Calculated properties

According to DFT (r2SCAN), AgPd6Fe (space group P4/mmm, no. 123) has an interband ε2 (3 eV) of 10 and an interband ε2 (5 eV) of 4.9.

At the r2SCAN+rVV10 level, Na3LaSm2Se6 (space group C2/m) shows a mean electron mass of 0.53 electron masses.